DFT results

La4SbO4I in P-1, #2 was studied in r2SCAN+D4, where its net magnetic moment equals 0.0 μB per atom.
Ta4Mo2C5 in R-3m, #166 was studied in r²SCAN, where its net magnetic moment equals 0.0 μB per atom.